{"compound": "freestanding (100)-oriented ZrO₂ thin film 4 cation layers thick, cut from the ferroelectric orthorhombic Pca2_1 phase", "system": "polar axis along c, clean surfaces", "method": "r²SCAN+rVV10", "remark": "this method missed its lab check; it may have no barrier to the lower form; only metastable", "relaxation of the metal-layer spacing d_1,2 compared with the bulk crystal (first layer on the side with the higher vacuum energy level) [%]": -2.9, "relaxation of the metal-layer spacing d_2,3 compared with the bulk crystal (first layer on the side with the higher vacuum energy level) [%]": 1.1, "relaxation of the metal-layer spacing d_3,4 compared with the bulk crystal (first layer on the side with the higher vacuum energy level) [%]": 1.3}
{"compound": "vacuum-separated HfO₂ (111) slab containing 8 cation layers and constructed from the monoclinic structure (space group P21/c)", "system": "4 H₂O adsorbed on each surface per 49 Å² cell", "method": "r²SCAN+rVV10", "remark": "not checked against measurements", "deviation of the cation interplanar spacing d_1,2 from its bulk value (planes indexed from the surface, averaged over the two film surfaces) [%]": 0.2, "deviation of the cation interplanar spacing d_2,3 from its bulk value (planes indexed from the surface, averaged over the two film surfaces) [%]": 0.2, "deviation of the cation interplanar spacing d_3,4 from its bulk value (planes indexed from the surface, averaged over the two film surfaces) [%]": 0.1, "deviation of the cation interplanar spacing d_4,5 from its bulk value (planes indexed from the surface, averaged over the two film surfaces) [%]": 0.1}
{"compound": "free-standing SnO₂(101) thin film (rutile, P42/mnm, 5 cation layers)", "system": "uncovered surfaces", "method": "r²SCAN+rVV10", "remark": "this method missed its lab check", "deviation of the cation interplanar spacing d_1,2 from its bulk value (planes indexed from the surface, averaged over the two film surfaces) [%]": -1.7, "deviation of the cation interplanar spacing d_2,3 from its bulk value (planes indexed from the surface, averaged over the two film surfaces) [%]": 0.3}
{"compound": "vacuum-separated Hf₀.₅Zr₀.₅O₂ (001) slab containing 4 cation layers and constructed from the monoclinic structure (space group P21/c)", "system": "alternating Hf and Zr planes, 2 O per surface per 27 Å² cell replaced by 2 F each", "method": "r²SCAN+rVV10", "remark": "not checked against measurements", "relaxation of the metal-layer spacing d_1,2 compared with the bulk crystal (first layer on the side with the higher vacuum energy level) [%]": 1.5, "relaxation of the metal-layer spacing d_2,3 compared with the bulk crystal (first layer on the side with the higher vacuum energy level) [%]": 0.1, "relaxation of the metal-layer spacing d_3,4 compared with the bulk crystal (first layer on the side with the higher vacuum energy level) [%]": 1.6}